First-principles data

Formula	Case	Method	Remark	¹⁷O quadrupolar coupling constant C_Q [MHz]
amorphous InGaZnO4 of low density (5.53 g/cm³)	O atom (bonded to 3 In and 1 Zn; 3.28 Å from the defect) at interstitial H (charge +1; as a hydroxyl; nearest metals Zn at 2.5 Å, In at 2.6 Å, In at 2.6 Å, In at 2.7 Å and Ga at 2.9 Å)	HSE06 on r2SCAN geometries	such values missed their lab check; a learned potential made the glass	3.78